Q: What does MEAM (force field) give for Fe3Co5 in P3m1?
A: The minimum optical phonon frequency ω_min at the Γ point (imaginary modes negative) is 51.30 1/cm.

Task: estimate the DFT-PBEsol result for tetragonal magnesium vanadium oxide (Mg4VO5) in I4/m, No. 87 (remark: not the ground state).
Answer: minimum optical phonon frequency ω_min at the Γ point (imaginary modes negative) 251.3 1/cm

Task: estimate the PET-MAD-S 1.6 (machine-learned potential) result for rhombohedral SrMgAgZn intermetallic in R3m, No. 160.
Answer: minimum optical phonon frequency ω_min at the Γ point (imaginary modes negative) 81.58 1/cm

Q: What does optB88-vdW give for tetragonal calcium tin sulfide (CaSn2S3) in I4/mmm, No. 139?
A: The minimum optical phonon frequency ω_min at the Γ point (imaginary modes negative) is 55.71 1/cm.